alpha-Ce(SO4)2·4H2O | r²SCAN+rVV10 shifted to the HSE06 gap | refractive index at 589 nm for light polarized along a: 1.82 | refractive index at 589 nm for light polarized along b: 2.09 | c-axis refractive index at 589 nm: 1.87 [experiment: Ce(SO4)2(H2O)4 (phase not stated): refractive index 1.784 (single crystal, greatest principal value, orange form), refractive index 1.654 (single crystal, least principal value, orange form)]